First-principles data

Task: estimate the SCAN result for Y<sub>3</sub>PbC (space group Pm-3m, No. 221).
Answer: average DOS within approximately ±0.2 eV of the Fermi level 0.449 states/eV per atom, Hill shear modulus 63.24 GPa, aggregate Young's modulus Y (VRH) 151.4 GPa, elastic constant C<sub>11</sub> 179.8 GPa, elastic constant C<sub>12</sub> 34.89 GPa and elastic constant C<sub>44</sub> 57.75 GPa

Q: What does GGA-PBEsol give for SrGa<sub>2</sub> (strontium digallide) (space group P6/mmm, No. 191) (constrained to the CaGa<sub>2</sub> lattice) (remark: doubtful)?
A: The average DOS within approximately ±0.2 eV of the Fermi level is 0.503 states/eV per atom and the average electron speed at the Fermi level is 6.126 10⁵ m/s.

Task: estimate the revPBE result for TiTaRe<sub>2</sub> (space group Pmmm, No. 47) (+1% (010) biaxial strain).
Answer: average DOS within approximately ±0.2 eV of the Fermi level 0.497 states/eV per atom

Task: estimate the GGA-PBEsol result for Ru (ruthenium metal) (space group Im-3m, No. 229).
Answer: average DOS within approximately ±0.2 eV of the Fermi level 1.979 states/eV per atom and average electron speed at the Fermi level 3.632 10⁵ m/s

Task: estimate the SCAN result for NaGaSeTe (space group P4mm).
Answer: average DOS within approximately ±0.2 eV of the Fermi level 0.321 states/eV per atom and average electron speed at the Fermi level 8.042 10⁵ m/s

Task: estimate the WC result for AgIn<sub>2</sub> (space group I4/mmm, No. 139) (under 0.5 GPa).
Answer: average DOS within approximately ±0.2 eV of the Fermi level 0.433 states/eV per atom and average electron speed at the Fermi level 11.50 10⁵ m/s

Task: estimate the r²SCAN result for IrNi<sub>2</sub>Cu<sub>2</sub>Al<sub>5</sub> (space group Cm, No. 8) (+1% (001) biaxial strain).
Answer: average DOS within approximately ±0.2 eV of the Fermi level 0.344 states/eV per atom

Q: What does GGA-PBEsol give for InSnTe<sub>2</sub> (space group P4/mmm, No. 123) (+1% (001) biaxial strain)?
A: The average DOS within approximately ±0.2 eV of the Fermi level is 0.420 states/eV per atom, the average electron speed at the Fermi level is 6.079 10⁵ m/s, the strain energy is 1.595 meV/atom and the average in-plane stress (tensile positive) is 1.057 GPa.